DFT results

At the hybrid DFT (HSE06) level, Bi4CaIn2Sr2 in C2/m, No. 12 shows a calculated band gap with SOC of 0.00 eV.

At the r²SCAN+rVV10 level, Sr(SH)2·2H2O in C2/m, No. 12 shows a m*_DOS (electrons) of 0.41 m₀, an electron effective density of states (Nc) at 300 K of 6.7e+18 cm⁻³, a ΔE to next CB of 1.00 eV, a hole eff. mass of 2.7 m₀, a hole density-of-states effective mass of 4.6 m₀ and a VB effective density of states at 300 K of 2.5e+20 cm⁻³.

According to r²SCAN+rVV10, C13H22SSi2 in P-1, No. 2 has an incompressibility of 8 GPa.

According to DFT (r2SCAN), Co2GaAl in P4/mmm has a CIE L* of 77, an a* of 0.00, a CIE b* of 11 and a metric chroma C*_ab of 11.

At the DFT (r2SCAN) level, IrNa3O8Y3 in R-3m, No. 166 shows a m*_DOS (electrons) of 9.9 m₀, an electron effective density of states (Nc) at 300 K of 7.8e+20 cm⁻³, a gap to the next-higher conduction band in the same spin channel of 1.83 eV, a hole eff. mass of 4.6 m₀, a hole density-of-states effective mass of 7.7 m₀ and a VB effective density of states at 300 K of 5.4e+20 cm⁻³.

At the DFT (r2SCAN) level, Hg2K6O in Fm-3m, No. 225 shows an interband ε_2 at 0.5 eV of 40, an interband ε_2 at 0.75 eV of 19, an interband ε_2 at 1 eV of 8.0, an interband ε_2 at 1.25 eV of 7.7, an interband ε_2 at 1.5 eV of 5.0 and an interband ε_2 at 2 eV of 1.4.

At the DFT (r2SCAN) level, DyNiP in P63/mmc, No. 194 shows a plasma frequency of 3.57 eV, an RMS Fermi velocity of 4.15 ×10⁵ m/s, a bulk resistivity × electron mean free path of 17.0 ×10⁻¹⁶ Ω m², an ω_p,min of 3.05 eV, a largest principal plasma frequency of 3.80 eV and a ρλ product along the best axis of 16.1 ×10⁻¹⁶ Ω m².

At the DFT (r2SCAN) level, SnV2O6 in P-31m shows a NN V–O separation of 1.92 angstrom and a NN Sn–O separation of 2.07 angstrom.

At the DFT (r2SCAN) level, La2RhPdZn in P21/m shows a density of electronic states at ε_F of 0.60 per eV per atom.

At the r²SCAN+rVV10 level, FGeO3P in P21/c, No. 14 shows a stiffness matrix element C11 of 92.0 GPa, a stiffness matrix element C12 of 13.7 GPa, a stiffness matrix element C13 of 24.0 GPa, a stiffness matrix element C22 of 37.3 GPa, a stiffness matrix element C23 of 9.0 GPa and a stiffness matrix element C33 of 39.3 GPa.

According to hybrid DFT (HSE06), AsBO3Sr3 in P63/mmc, No. 194 has a calculated direct gap E_g^dir of 2.96 eV and a calculated band gap with SOC of 2.77 eV.

At the r²SCAN shifted to the HSE06 gap level, O6TeY2 in P21/c, No. 14 shows a direct optical absorption onset E_onset at 1 μm⁻¹ of 5.86 eV, a calculated excess of the optical onset over the energy gap of 0.39 eV, a direct optical absorption onset E_onset at 10 μm⁻¹ of 6.34 eV, a coefficient of direct absorption for 589 nm light of 0.00 per μm and an ideal solar conversion efficiency of a 0.5 micron thick PV cell without phonon-assisted absorption of 0.0 %.

At the r²SCAN+rVV10 shifted to the HSE06 gap level, Au2Cs2P2S6 in C2/m, No. 12 shows a refractive index extrapolated to infinite wavelength of 2.23, a high-frequency dielectric constant of 4.96, an index of refraction at 589 nm of 2.33, a long-wavelength birefringence of 0.136, a birefringence Δn at 589 nm of 0.160 and a direct optical absorption onset E_onset at 1 μm⁻¹ of 3.19 eV.

At the DFT (r2SCAN) level, Ti3CO2 in Fddd shows an occupation n_3d per Ti atom of 2.6, a titanium 3d band centre (filled states only, Fermi level at zero) of -3.55 eV, an occupation n_2p per C atom of 3.3, a carbon 2p band centre (filled states only, Fermi level at zero) of -4.50 eV, an occupation n_2p per O atom of 5.0 and an oxygen 2p band centre (filled states only, Fermi level at zero) of -7.26 eV.

According to r²SCAN+rVV10, Na2LiInI4 in Cmcm has a NN Li–I separation of 2.71 angstrom, a NN Na–I separation of 3.12 angstrom and a NN In–I separation of 3.51 angstrom.

At the r²SCAN+rVV10 level, Co3PtSe8 in C2/m, No. 12 shows an unscreened free-electron (Drude) plasma energy of 3.84 eV, a lowest of the three principal unscreened plasma energies of 2.94 eV, a lowest-energy plasmon of 21.62 eV, a solar absorptivity of the opaque material of 47 %, a luminous transmittance of a 10 nm thick film of 26 % and a hyperbolic bandwidth of 0.00 eV.